Computed values

Compound & Space group & Case & Method & Remark & Result \\
\hline
Cs3Na3As2 & R-3m & - & PBEsol & doubtful: the gap is so narrow that the bands may be inverted & electron effective mass 0.12 m_e \\
(100)-oriented MgPb6S7 surface & C2/m & 12.9 Å film & HSE06 & - & surface energy 0.2 J/m2 \\
BaMgGe & Pnma & - & HSE06 & - & computed band gap 0.4 eV \\
(100)-oriented Cs2PdHgCl6 surface & I4/mmm & 7.4 Å film & r2SCAN & - & electron affinity 4.4 eV \\